| Formula | Symmetry | Case | observed | Functional | Remark | Result |
|---|---|---|---|---|---|---|
| MgCd3Cu2O6 | #156 | - | - | revTPSS | - | D(E) averaged from about 0.4 eV below to about 0.4 eV above EF 0.295 states/eV per atom |
| In5Bi3 | #140 | -3% uniaxial strain along [110] | - | optB88-vdW | - | D(E) averaged from about 0.4 eV below to about 0.4 eV above EF 0.482 states/eV per atom |
| IrNiGe | P63/mmc | - | - | PET-OMat-S (machine-learned potential) | - | C11 24.91 GPa; C12 504.0 GPa; C13 122.3 GPa; C33 271.6 GPa; C44 1.11 GPa |
| Ta5Nb5Ge6 | #8 | - | - | PET-OMat-S (machine-learned potential) | without LO-TO splitting | highest phonon wavenumber at q = 0 (without LO–TO splitting) 315 cm-1 |
| Cd3HgTe4 | P-43m | at 4 GPa | Cd0.75Hg0.25Te (alloy, F-43m): optical gap 1.15 eV (film, electrodeposited as x = 0.72, annealed at 300 C with Hg loss, optical absorption) | LDA | - | computed band-gap energy 0.44 eV |
| Sn2S3Se | #156 | - | - | PET-OMat-S (machine-learned potential) | doubtful: it includes the strain energy of another functional's geometry | ΔEf -0.08 eV/atom |
| Sr2ZrPbO6 | #123 | on the lattice of Ba2ZrPbO6 | - | GGA-PBE | - | computed direct band gap 1.497 eV |
| Cd2ZnS3 | C2 | - | - | GGA-PBEsol | - | shortest bond length from S to its first coordination sphere 2.330 Å; longest S bond length in the first coordination shell 2.524 Å |
| ZrTi3Si4 | #6 | -0.5% biaxial strain in the (001) plane | - | r²SCAN | - | D(E) averaged from about 0.2 eV below to about 0.2 eV above EF 0.280 states/eV per atom; energy relative to the unstrained structure 0.867 meV per atom; mean in-plane stress (negative in compression) -1.519 GPa |
| HfZrO3Te | - | 2D sheet, +1% uniaxial strain along a shortest lattice vector | - | GGA-PBE | - | energy relative to the unstrained structure 0.849 meV per atom; in-plane uniaxial stress (+ tensile, − compressive) 1.345 N/m |
| K2NaCl3 | P-3m1 | -2.4% biaxial strain in the (0001) plane | - | HSE06@PBE | - | computed band-gap energy 6.32 eV |
| B3 BeTe | - | - | - | GGA-PBEsol | - | cell volume per atom 22.1 Å³/atom |